r2SCAN+SOC gives the Al4Cu3Ir4Mo(100) surface (C2, #5) (8.1-Å-thick slab) a D(E) averaged from about 0.2 eV below to about 0.2 eV above E_F of 0.539 states/eV per atom.

PET-OMat-S (machine-learned potential) gives Hf4Pt4AlInSb2 (I-4) a V/N of 21.2 Å³/atom.

HSE06 hybrid DFT predicts that the (0001) surface of Pd3AuBi2Sb6 (R-3) (3.7 Å film) has a WF of 4.21 eV.

r2SCAN+SOC gives the Ba3Ga2Pd2(100) surface (Immm, #71) (4.3-Å-thick slab) (remark: doubtful: it includes the strain energy of another functional's geometry) a surface energy σ of 0.58 J/m².

HSE12s predicts that a neutral Pt vacancy (4-fold site) in Ca2NiPt3Si4 (P-4m2, #115) (simulation box of 30 atoms) has a D(E) averaged from about 0.4 eV below to about 0.4 eV above E_F of 0.367 states/eV per atom.

HSE06 hybrid DFT predicts that a neutral S vacancy (site 1 of 3) in a sheet of ordered HfS1.5Te0.5 (simulation box of 36 atoms) (remark: doubtful) has a WF of 4.55 eV.

r2SCAN meta-GGA predicts that Al2As3In3Sb2 (Imm2, #44) has a calculated energy gap of 0.59 eV.

DFT (PBEsol) predicts that Pb4Sn4S2TeSe5 (Pm) has a V/N of 27.2 Å³/atom.

optB86b-vdW predicts that an Y-for-Nb substitution (site 3 of 3) in Nb5Si3 (Fmmm, #69) (substitution level 1/20) (remark: doubtful: it includes the strain energy of another functional's geometry) has a substitution energy of 0.56 eV.

r2SCAN meta-GGA predicts that a neutral H interstitial in YPt2Cu (P4/mmm) (32-atom cell) has a largest atomic shift in the host crystal of 0.150 angstrom.

DFT (PBEsol) predicts that a neutral O vacancy (site 4 of 4) in NaMoO2 (P-1) (32-atom cell) has a D(E) averaged from about 0.4 eV below to about 0.4 eV above E_F of 0.108 states/eV per atom.

DFT (PBEsol) gives a neutral Ti vacancy in Al2Mo5Ti (P-4m2, #115) (simulation box of 32 atoms) a D(E) averaged from about 0.4 eV below to about 0.4 eV above E_F of 0.692 states/eV per atom.